We ran HSE06+D3 on phenanthrene (C₁₄H₁₀) (at 2 GPa) and found that its computed direct band gap is 3.485 eV.
We ran PBEsol on ZnAlSbSe (space group R3m, no. 160) and found that its C44 is 24.70 GPa, its Poisson's ratio (Voigt–Reuss–Hill average) is 0.287, its longitudinal wave speed c_L in a polycrystal is 4.407 km/s, its polycrystalline shear wave velocity is 2.410 km/s and its Debye temperature from elastic wave velocities is 270.2 K.
When ZnSnSSe (space group P6₃mc, no. 186) (-1% biaxial strain in the (0001) plane) is calculated with r²SCAN+rVV10, the average electron effective mass is 0.44 m_0.
When CaSnSeO₆ (space group P312, no. 149) is calculated with PBEsol, the ΔE_f is -1.66 eV atom⁻¹.
We ran SG4 on MoMnAs (space group P4̄3m, no. 215) (+1.5% uniaxial strain along [110]) and found that its density of states within about 0.4 eV of the Fermi energy is 0.476 states/eV per atom, its strain energy E_s is 2.009 meV atom⁻¹ and its uniaxial stress (+ tensile, − compressive) is 2.910 GPa.
We ran HSE06 on Pb₂Zn₂S₃Te (space group Amm2, no. 38) and found that its average volume per atom is 28.0 Å^3/atom.
When Sr₂Au₆Sn (space group Fm3̄m, no. 225) is calculated with TPSS (remark: doubtful: it includes the strain energy of another functional's geometry), the ΔE_f is -0.46 eV atom⁻¹.
We ran SevenNet-l3i5 (machine-learned potential) on Sb₄MnSe₈ (space group R3̄m, no. 166) (+1.6% biaxial strain in the (0001) plane) and found that its average volume per atom is 27.4 Å^3/atom.
When RbPbBi (space group P6₃mc, no. 186) is calculated with PBEsol, the average volume per atom is 41.3 Å^3/atom.
We ran PBEsol on SrCuMnGe₂ (space group I4̄m2, no. 119) (+1% uniaxial strain along [001]) and found that its total magnetic moment per atom is 0.66 μ_B/atom.
When Mg₄Ge₃Se₅Te₂ (space group R3m, no. 160) (-3% biaxial strain in the (0001) plane) is calculated with PBEsol, the average electron effective mass is 0.23 m_0.
When NaBe₄P₃ (space group R3̄m, no. 166) is calculated with r2SCAN, the ΔE_f is -0.43 eV atom⁻¹.
We ran MACE-MPA-0 (machine-learned potential) on Pb₃Nb₂HfO₉ (space group P3̄m1, no. 164) and found that its ΔE_f is -2.27 eV atom⁻¹.
We ran HSE06+D3(BJ) on AlSH (space group P1, no. 1) and found that its computed E_g is 2.82 eV.
We ran PBEsol on MgBi₂O₆ (space group P4̄2₁m, no. 113) and found that its ΔE vs. P42/mnm order is 98.37 meV atom⁻¹.
When Y4In2O (space group P21/m) is calculated with vdW-DF2, the computed E_g is 0.00 eV.
We ran r2SCAN on BaRhSO₆ (space group P312, no. 149) (+2.25% shear strain between [0001] and [11-20]) and found that its largest single-site spin moment (m_max) is 0.560 μ_B, its strain energy E_s is -2.186 meV atom⁻¹ and its shearing stress is 0.601 GPa.
When PtCo₂Pd (space group P3m1, no. 156) is calculated with HSEsol, the density of states within about 0.2 eV of the Fermi energy is 0.508 states/eV per atom, the DOS spin polarization near E_F is -49.07 % and the largest single-site spin moment (m_max) is 2.257 μ_B.
When HfGeSeTe₃ (space group Cmc2₁, no. 36) (at 6 GPa) is calculated with r²SCAN+D3(BJ), the average volume per atom is 24.8 Å^3/atom.
We ran SG4 on Ba2AlSnP (space group P21/m) (remark: doubtful: differences from other cells or methods may come from unequal k-meshes, smearings or other settings) and found that its bulk modulus B is 23 GPa.
We ran r2SCAN on LaMnRuP2 (space group I-4m2) and found that its average volume per atom is 16.9 Å^3/atom.
We ran PBEsol on Ba₂Zr₂N₅ (space group P4/mmm, no. 123) and found that its density of states within about 0.2 eV of the Fermi energy is 0.665 states/eV per atom, its Voigt–Reuss–Hill shear modulus is 38.87 GPa, its E_VRH is 104.4 GPa, its C11 is 182.0 GPa, its C12 is 96.94 GPa and its C13 is 77.77 GPa.
When Y2In4O9 (space group Cm) (+1% biaxial strain in the (001) plane) is calculated with PET-MAD-S 1.6 (machine-learned potential), the average volume per atom is 12.9 Å^3/atom.
When PbNi₂F₆ (space group P3̄1m, no. 162) is calculated with AM05 (remark: doubtful: it includes the strain energy of another functional's geometry), the ΔE_f is -1.75 eV atom⁻¹.
We ran r2SCAN on IrPtCo6Si4 (space group Pm) (+0.5% biaxial strain in the (001) plane) and found that its density of states within about 0.4 eV of the Fermi energy is 0.546 states/eV per atom, its DOS spin polarization near E_F is -33.98 % and its largest single-site spin moment (m_max) is 1.269 μ_B.
We ran PBEsol on InGaMgO4 (space group R3m) (+1.6% biaxial strain in the (0001) plane) and found that its average electron effective mass is 0.24 m_0.
When ScFeO₃ (space group R3̄c, no. 167) is calculated with rSCAN, the total magnetic moment per atom is 1.00 μ_B/atom.
When BaZrTi2O7 (space group C2) is calculated with r²SCAN-L, the ΔE_f is -3.33 eV atom⁻¹.
When C₁₆H₂₈CuN₂O₂ (space group C2/c, no. 15) (-1.5% biaxial strain in the (100) plane) is calculated with r²SCAN+D4 (remark: doubtful), the hole eff. mass (directional harmonic avg.) is 5.885 m_0.
We ran PET-MAD-S 1.6 (machine-learned potential) on Sc₄AsSb₂Bi (space group P2/m, no. 10) (remark: without LO-TO splitting) and found that its maximum zone-center phonon frequency (no LO-TO splitting) is 244 1/cm.
We ran PBEsol on NaSnAs (space group P6₃mc, no. 186) and found that its average volume per atom is 26.9 Å^3/atom.
When GeSi₁₃ (space group Cm, no. 8) (+0.8% uniaxial strain along [010]) is calculated with PBEsol, the average volume per atom is 20.4 Å^3/atom.